Calculated properties

- Ti at the Σ11 (113)[1-10] STGB of Cu (fcc), sitting substitutionally on Cu positions, solute excess counted as 3.14 solute atoms per nm²: r2SCAN minimum Ti–Cu separation 2.55 Å, Ti solute Bader net charge 1.40 e, expansion normal to the boundary relative to the clean boundary 0.11 Å
- CuAl2 (I4/mcm), Ti on Al's site, θ phase structure, 96-site supercell: r2SCAN d_min(Ti-Cu) 2.67 Å, displacement of Ti from the ideal lattice site 0.18 Å, number of nearest neighbors of the Ti atom 11, relaxation volume ΔV_rel 0.8 Å^3, lowest eigenvalue of the elastic dipole tensor -2.2 eV, intermediate principal value of the double-force tensor 1.4 eV